Q: What does r2SCAN+rVV10 with HSE06 band edges give for indium monoselenide (0001) (P6₃/mmc) covered by tellurium(101̄0)?
A: The valence offset (film less substrate) is 0.92 eV and the conduction offset (film less substrate) is 0.21 eV.